Within r2SCAN with HSE06 band edges, nickel on the lutetium site in rhombohedral NaLuS2 (space group R-3m) is found to have a (+/0) CTL above the VBM of 0.70 eV, a (+/0) CTL below the CBM of 2.58 eV, a (0/-) CTL above the VBM of 0.95 eV, a (0/-) CTL below the CBM of 2.33 eV, a (-/2-) CTL above the VBM of 2.95 eV and a (-/2-) CTL below the CBM of 0.32 eV.
A tin-on-tellurium antisite defect in trigonal SrSnTeO6 (space group P312) was studied in r2SCAN with HSE06 band edges (remark: further charges may be stable), where its (-/2-) CTL above the VBM equals 2.66 eV and its (-/2-) CTL below the CBM equals 1.93 eV.